r²SCAN+U gives denningite-type MnTe2O5 a Mn root mean square displacement (1D RMSD) at 0 K of 0.053 angstrom, a Te root mean square displacement (1D RMSD) at 0 K of 0.036 angstrom and an O root mean square displacement (1D RMSD) at 0 K of 0.061 angstrom.